First-principles data

compound  symmetry  theory  formation energy [eV/atom]
Y2SbTe  R3m  r2SCAN+rVV10  -1.46
Ba2CrTiO6  I4/mmm  r2SCAN+U  -2.97
Ba2Sr6Cu3Co5O24  P2  r2SCAN+U  -1.75
NaCuPS4  I4/mcm  DFT-r2SCAN  -0.59
CeSn2I8  C2/m  r2SCAN+rVV10  -0.81
AgPu4O12  P-1  r2SCAN+U  -2.45
NbV8Mo3  P3m1  DFT-r2SCAN  -0.01
Sc3HfRu4  R-3m  DFT-r2SCAN  -0.67
NiPd6Sb  C2/m  DFT-r2SCAN  -0.20
FeCo6Ni5  Immm  DFT-r2SCAN  -0.01
Na2YPuO4  P2/m  DFT-r2SCAN  -2.87
Sc2Te3  Immm  r2SCAN+rVV10  -1.41